According to HSE06 on r2SCAN geometries, a Zn atom (bonded to 4 O at 1.89 to 2.10 Å) in non-crystalline In–Ga–Zn oxide with [In]:[Ga]:[Zn] = 1:2:1 (pristine, quenched model 2) (remark: such values missed their lab check; a learned potential made the glass) has a ⁶⁷Zn C_Q of 22.9 MHz.